{"compound": "Mn7As4", "space_group": "P-6m2, hexagonal", "method": "r2SCAN", "average volume per atom [Å^3/atom]": 14.9}